Computed values

Formula, Symmetry, Theory, Remark, Alloy formation enthalpy from the R-3 parent compounds BaCa8As6 and BaCa8P6 [meV/atom]
BaCa8As5P, P1, WC, doubtful: it includes the strain energy of another functional's geometry, 0.989